Simulation summary

- LaFeAl2O6 (lanthanum iron aluminum oxide) (Fm-3m): SevenNet-l3i5 (machine-learned potential) (remark: not the ground state) atomic volume 10.4 Å³/atom